Computed values

| compound | symmetry | case | theory | remark | electron affinity [eV] |
|---|---|---|---|---|---|
| AcIPt | - | freestanding sheet | revTPSS | - | 4.15 |
| HgZn2S2Se | P3m1 | (11-20) surface, 6.0 Å film | HSE06 | - | 3.81 |
| Ge (germanium) | P4₃2₁2 | (100) face, 14.8 Å slab, dangling bonds saturated with H | HSE06 | - | 3.62 |
| Ag2PdF4 | P21/c | (010) surface, 13.1 Å film | r²SCAN | - | 4.66 |
| GeN₂Sr | P2₁/c | (001) face, 7.9 Å thick film | optB88-vdW | - | 2.14 |
| Ca2HgSn | Fm-3m | (110) surface, 16.0 Å film | HSE06 | - | 3.16 |
| Pb3CdS2Se2 | R-3m | (10-10) surface, 6.0 Å film | N12 | - | 4.07 |
| Br₂Li₅N | Immm | (010) face, 9.0 Å thick film | optB88-vdW | - | 2.08 |
| CsLiCdTe2 | I-4m2 | (100) surface, 11.5 Å film | GGA-PBEsol | - | 3.00 |
| CrBr₂ (chromous bromide) | P4₂/mnm | (001) face, 7.5 Å thick film | r²SCAN+rVV10 | - | 5.16 |
| Ag₂BaS₂SiTe₂ | C2 | (100) face, 17.8 Å thick film | HSE12s | doubtful: the cells may differ in a second way, such as a distortion that only some of them made, so their differences needn't come from the stated change | 3.82 |
| BaCF | C2/m | (010) face, 10.8 Å thick film | r²SCAN+rVV10 | - | 0.98 |
| CuMoO₄ (cupric molybdate) | Cmcm | (110) face, 9.6 Å thick film | r²SCAN | doubtful: the cells may be in different spin or electronic states, so their differences needn't come from the stated change | 5.14 |
| ordered Mg₀.₂₅Zn₀.₇₅Te | P3m1 | (112̄0) face, 6.5 Å thick film | GAM | - | 3.24 |
| BaCrO₄ (barium chromate(VI)) | I4₁/amd | (110) face, 11.1 Å thick film | HSE06 | - | 3.90 |
| SSb₂Se₂ | R3m | freestanding sheet, 1-layer | PBEsol+D3 | doubtful | 5.46 |